formula & symmetry & system & functional & result \\
\hline
SiC & R3m & 2D slab, 3 ML & rVV10 & average nearest-neighbor distance 1.790 Å; separation of the outermost nuclei along the surface normal 7.138 Å; mean layer spacing 3.566 Å \\
La2Pd4P3 & I-4m2 & (100) surface, 6.2 Å film & r²SCAN & average nearest-neighbor distance 2.524 Å; film thickness (nucleus to nucleus) 4.498 Å; minimum interatomic distance 2.296 Å \\